Computed values

Calculations on SrV2O5 in Pmmn with r2SCAN+U yield a ρ of 4.19 g/cm³ and an energy relative to competing phases of -1 meV per atom.
Calculations on MnUO4 in Imma with r2SCAN+U yield a maximum local magnetic moment of 4.12 μ_B, a saturation magnetization of 0.75 T and an energy of the lowest non-ferromagnetic order relative to the ferromagnetic state of 5 meV per magnetic atom.